Task: estimate the DFT-r2SCAN result for intermetallic Sc5IrAl4 (P4/mmm, No. 123).
Answer: volume-normalized absorption cross section of a small nanosphere in water (400–700 nm) 14 μm²/μm³ and volume-normalized absorption cross section of a small nanosphere in water (700–1350 nm) 3.5 μm²/μm³

Task: estimate the DFT-r2SCAN result for Ti6RuSb2 (titanium ruthenium antimonide) (P-62m, No. 189).
Answer: avg. Bader charge (Ti) 1.05 e, avg. Bader charge (Ru) -2.66 e and avg. Bader charge (Sb) -1.83 e

Q: What does r²SCAN+rVV10 give for C6H15Cl3N3P3 (P-1, No. 2)?
A: The mean Bader basin volume V_Bader of C is 9.0 Å³, the mean Bader basin volume V_Bader of H is 6.9 Å³, the mean Bader basin volume V_Bader of P is 14.4 Å³, the mean Bader basin volume V_Bader of N is 13.1 Å³ and the mean Bader basin volume V_Bader of Cl is 30.5 Å³.

Task: estimate the DFT-r2SCAN result for SrMn2S4 (Fdd2).
Answer: stiffness coefficient c44 15.7 GPa, stiffness coefficient c55 22.8 GPa and stiffness coefficient c66 28.9 GPa

Q: What does DFT-r2SCAN give for YSc2InN (yttrium scandium indium nitride) (P4/mmm, No. 123)?
A: The stiffness coefficient c11 is 202 GPa, the stiffness coefficient c12 is 67.0 GPa, the stiffness coefficient c13 is 44.9 GPa, the stiffness coefficient c33 is 221 GPa, the stiffness coefficient c44 is 73.9 GPa and the stiffness coefficient c66 is 97.9 GPa.

Q: What does r²SCAN+U give for MnInAlF6 (manganese indium aluminum fluoride) (P312, No. 149)?
A: The E_form is -3.08 eV/atom.

Q: What does DFT-r2SCAN give for La8CoRh2Pd (P2/m)?
A: The EFG Vzz (Co) is -8.75 ×10²¹ V/m², the (Vxx − Vyy)/Vzz at the Co site is 0.32, the magnitude of the Co quadrupole coupling constant is 88.8 MHz, the highest nuclear quadrupole resonance frequency of cobalt is 18.8 MHz, the EFG Vzz (Rh) is -10.5 ×10²¹ V/m² and the (Vxx − Vyy)/Vzz at the Rh site is 0.96.

Q: What does DFT-r2SCAN give for ScAm2TaO6 (scandium americium tantalum oxide) (P2_1/c, No. 14)?
A: The volume per atom is 13.1 Å³/atom.

Q: What does r²SCAN+rVV10 give for La3As2Se (P-3m1, No. 164)?
A: The real part of the relative permittivity at 633 nm is 9.4 and the imaginary part of the dielectric constant at a wavelength of 633 nm is 3.4.

Task: estimate the DFT-r2SCAN result for VMo5Al2 (P-4m2).
Answer: bare conduction-electron plasma energy Ep 3.20 eV, unscreened plasma energy (minimum over polarisation directions) 3.10 eV, ħω of the lowest plasmon 21.77 eV, solar absorptance αs (opaque) 38 %, fraction of daylight transmitted by a 10-nm-thick film 14 % and bandwidth of hyperbolic dispersion 0.00 eV

Q: What does DFT-HSE06 give for La2WO6 (lanthanum tungsten oxide) (C2/c, No. 15)?
A: The computed Eg^dir is 4.48 eV, the computed band gap with SOC is 4.38 eV and the computed Eg^dir (with SOC) is 4.45 eV.

Task: estimate the DFT-r2SCAN result for intermetallic CuAl (Cmcm, No. 63).
Answer: bandwidth of hyperbolic dispersion 0.00 eV and average interband dielectric loss factor ε″ over the 800–2500 nm band 27